Computed values

compound	case	functional	remark	result
gas-phase oxidative addition Rh(C2H4)Cp + HI → RhH(C2H4)CpI	-	ωB97M-V//ωB97X-D3(BJ)	this method missed its lab check on transition metals' reaction enthalpies	heat of reaction ΔH at 298 K -172.6 kJ mol⁻¹; ΔrG(100 °C, 1 bar) -117.1 kJ mol⁻¹; ΔrG(200 °C, 1 bar) -101.8 kJ mol⁻¹; ΔrG(300 °C, 1 bar) -86.6 kJ mol⁻¹; ΔrG(400 °C, 1 bar) -71.3 kJ mol⁻¹
gas-phase reaction of Pt(CH3)2(CO)2 with HCl giving the oxidative-addition product PtH(CH3)2Cl(CO)2	-	PBE0-D3(BJ)//ωB97X-D3(BJ)	the same calculation in ωB97M-V missed its lab check on transition metals' reaction enthalpies; the path may end in a higher isomer of the product	heat of reaction ΔH at 298 K 24.1 kJ mol⁻¹
gas-phase reaction Ir(MeCp)(C2H4)2 + H2 → IrH(C2H4)2 + MeCpH	-	ωB97M(2)//PBE0-D3(BJ)	not checked against measurements	heat of reaction at 298 K (ΔH, negative if exothermic) 225.0 kJ mol⁻¹
gas-phase reaction Rh(CH2CHCH2)3 → Rh(CH2CHCH2)2 + CH2CHCH2	-	r²SCAN-D4//PBE0-D3(BJ)	not checked against measurements	ΔH_rxn at 298 K 208.7 kJ mol⁻¹
vapor-phase ligand metathesis of Ga(CH3)3 with AlH(CH3)2 giving GaH(CH3)2 and Al(CH3)3	-	ωB97M-V//ωB97X-D3(BJ)	not checked against measurements	heat of reaction ΔH at 298 K -12.3 kJ mol⁻¹; ΔrG(100 °C, 1 bar) -11.1 kJ mol⁻¹; ΔrG(200 °C, 1 bar) -10.9 kJ mol⁻¹; ΔrG(300 °C, 1 bar) -10.7 kJ mol⁻¹; ΔrG(400 °C, 1 bar) -10.5 kJ mol⁻¹
gas-phase reaction TiCl3(NEt2) → TiCl3(NHEt) + C2H4	-	r²SCAN-D4//PBE0-D3(BJ)	not checked against measurements	heat of reaction at 298 K (ΔH, negative if exothermic) 91.7 kJ mol⁻¹
gas-phase reaction Ta(OMe)5 + HF → TaF(OMe)4 + MeOH	-	ωB97M-V//PBE0-D3(BJ)	not checked against measurements	heat of reaction at 298 K (ΔH, negative if exothermic) -46.4 kJ mol⁻¹; reaction Gibbs energy, ΔrG, at T = 298 K and p = 1 bar -54 kJ mol⁻¹; reaction Gibbs energy, ΔrG, at T = 500 K and p = 1 bar -59 kJ mol⁻¹; reaction Gibbs energy, ΔrG, at T = 700 K and p = 1 bar -64 kJ mol⁻¹
vapor-phase ligand metathesis of Zn(CH3)2 with AlCl3 giving Zn(CH3)Cl and Al(CH3)Cl2	-	CCSD(T)//ωB97X-D3(BJ)	not checked against measurements	heat of reaction ΔH at 298 K -14.0 kJ mol⁻¹
the gas-phase reaction Al(CH3CH(CH3)O)(CH3)2 + cyclo[NHSiH2NHSiH2] → Al(NHSiH2NHSiH2CH3)(CH3CH(CH3)O)(CH3)	second reactant: a molecular model of a silazane ring of two Si; surface modeled: silicon nitride	r²SCAN-D4//ωB97X-D3(BJ)	not checked against measurements; the new group bends back onto the metal, which a surface may not allow; a structure keeps a stray imaginary mode	heat of reaction ΔH at 298 K -168.9 kJ mol⁻¹
gas-phase reaction MoOCl4 + SiCl(OSiH3)3 → Mo(OSi(OSiH3)3)Cl5	second reactant: a molecular model of a chloride; surface modeled: silica	r²SCAN-D4//ωB97X-D3(BJ)	not checked against measurements	heat of reaction ΔH at 298 K 7.1 kJ mol⁻¹
gas-phase reaction SnH3Et → SnH2 + C2H6	-	ωB97M-V//PBE0-D3(BJ)	not checked against measurements	heat of reaction at 298 K (ΔH, negative if exothermic) 51.6 kJ mol⁻¹; reaction Gibbs energy, ΔrG, at T = 298 K and p = 1 bar 12 kJ mol⁻¹; reaction Gibbs energy, ΔrG, at T = 500 K and p = 1 bar -15 kJ mol⁻¹; reaction Gibbs energy, ΔrG, at T = 700 K and p = 1 bar -41 kJ mol⁻¹
silyl-transfer reaction TaCl5 + Si2Cl6 → Ta(SiCl3)Cl4 + SiCl4 in the gas phase	-	CCSD(T)//ωB97X-D3(BJ)	not checked against measurements	heat of reaction ΔH at 298 K 28.6 kJ mol⁻¹
gas-phase reaction W(NtBu)2(OtBu)2 → W(NtBu)2(OH)(OtBu) + Me2C=CH2	-	r²SCAN-D4//PBE0-D3(BJ)	not checked against measurements	heat of reaction at 298 K (ΔH, negative if exothermic) 77.6 kJ mol⁻¹
the gas-phase protolysis TiBr4 + CH3OH → Ti(CH3O)Br3 + HBr	-	ωB97M-V//ωB97X-D3(BJ)	this method missed its lab check on transition metals' reaction enthalpies	heat of reaction ΔH at 298 K -25.2 kJ mol⁻¹; ΔrG(100 °C, 1 bar) -30.2 kJ mol⁻¹; ΔrG(200 °C, 1 bar) -31.1 kJ mol⁻¹; ΔrG(300 °C, 1 bar) -32.0 kJ mol⁻¹; ΔrG(400 °C, 1 bar) -32.9 kJ mol⁻¹
the gas-phase reaction Si(NEt2)4 + HF → SiF(NEt2)3 + HNEt2	-	r²SCAN-D4//PBE0-D3(BJ)	not checked against measurements	heat of reaction at 298 K (ΔH, negative if exothermic) -111.5 kJ mol⁻¹
gas-phase reaction MoCp(allyl)(CO)2 + NH3 → Mo(allyl)(NH2)(CO)2 + CpH	-	ωB97M(2)//PBE0-D3(BJ)	not checked against measurements	heat of reaction at 298 K (ΔH, negative if exothermic) 228.9 kJ mol⁻¹
the gas-phase reaction Mo(CO)5 + C6H5OH → MoH(OC6H5)(CO)5	second reactant: a molecular model of a phenolic hydroxyl; surface modeled: an oxidised carbon mask, or a resist	r²SCAN-D4//ωB97X-D3(BJ)	not checked against measurements; the product's new H bridges the metal and a ligand's carbon	heat of reaction ΔH at 298 K 24.8 kJ mol⁻¹
gas-phase reaction HfCl4 + HF → HfFCl3 + HCl	-	PBE0-D3(BJ)	-	heat of reaction at 298 K (ΔH, negative if exothermic) -17.3 kJ mol⁻¹; ΔS_rxn at 298 K and 1 bar 15 J/(mol K)
gas-phase reaction Ir(allyl)(chd) + NH3 → Ir(NH2)(chd) + propene	chd: 1,3-cyclohexadiene	ωB97M-V//PBE0-D3(BJ)	not checked against measurements	heat of reaction at 298 K (ΔH, negative if exothermic) 48.6 kJ mol⁻¹; reaction Gibbs energy, ΔrG, at T = 298 K and p = 1 bar 39 kJ mol⁻¹; reaction Gibbs energy, ΔrG, at T = 500 K and p = 1 bar 31 kJ mol⁻¹; reaction Gibbs energy, ΔrG, at T = 700 K and p = 1 bar 24 kJ mol⁻¹
gas-phase reaction Al(CH3O)(CH3)2 → Al(CH3O)(CH3) + CH3	-	r²SCAN+rVV10//PBE0-D3(BJ)	not checked against measurements	ΔH_rxn at 298 K 319.8 kJ mol⁻¹
the gas-phase abstraction MoO2F2 + SiH3 → MoO2F + SiH3F	-	PBE0-D3(BJ)//ωB97X-D3(BJ)	the same calculation in ωB97M-V missed its lab check on transition metals' reaction enthalpies	heat of reaction ΔH at 298 K -65.9 kJ mol⁻¹
gas-phase reaction TiCp(OMe)3 + H2O → Ti(OH)(OMe)3 + CpH	-	PBE0-D3(BJ)	not checked against measurements	heat of reaction at 298 K (ΔH, negative if exothermic) 11.9 kJ mol⁻¹; ΔS_rxn at 298 K and 1 bar 56 J/(mol K)
gas-phase reaction CH3N(CH3)CH2CHNCH3 → HN(CH3)2 + CH3NCCH2	-	ωB97M-V//PBE0-D3(BJ)	not checked against measurements	ΔH_rxn at 298 K 94.8 kJ mol⁻¹
the gas-phase abstraction Ni(acac)2 + Cl → Ni(CH3C(O)CHC(CH2)O)(acac) + HCl	acac: acetylacetonate	PW6B95-D3(BJ)//ωB97X-D3(BJ)	the same calculation in ωB97M-V missed its lab check on transition metals' reaction enthalpies; a ground state's spin is unsure	heat of reaction ΔH at 298 K -42.7 kJ mol⁻¹